r2SCAN run on HfRuPt2 in P4/mmm finished: lightness (L*) = 75, a* coordinate in CIELAB color space = 1, CIELAB b* = -6, C* (CIELAB color) = 6
r2SCAN run on Sc6SnSi2Se3 in No. 12 finished: lightness (L*) = 70, a* coordinate in CIELAB color space = 0.00, CIELAB b* = 4, C* (CIELAB color) = 4
r2SCAN run on BaPtZnSn2 in No. 129 finished: lightness (L*) = 75, a* coordinate in CIELAB color space = 3, CIELAB b* = 3, C* (CIELAB color) = 4
r2SCAN run on Hf3Mo3AsP2 in No. 189 finished: lightness (L*) = 78, a* coordinate in CIELAB color space = -3, CIELAB b* = 5, C* (CIELAB color) = 6
r2SCAN run on Ca2Pd5Au5 in No. 47 finished: lightness (L*) = 81, a* coordinate in CIELAB color space = -1, CIELAB b* = 4, C* (CIELAB color) = 4
r2SCAN run on Ba2Zn3Sn in No. 69 finished: lightness (L*) = 70, a* coordinate in CIELAB color space = 11, CIELAB b* = 5, C* (CIELAB color) = 12
r2SCAN run on NdPdCd2 in No. 63 finished: lightness (L*) = 80, a* coordinate in CIELAB color space = -3, CIELAB b* = 0.00, C* (CIELAB color) = 3
r2SCAN run on TiTa2Rh9 in No. 123 finished: lightness (L*) = 83, a* coordinate in CIELAB color space = 2, CIELAB b* = 1, C* (CIELAB color) = 2